Simulation summary

We ran DFT-PBEsol on Sc2SbSe (space group P4/mmm) and found that its formation energy is -1.31 eV/atom.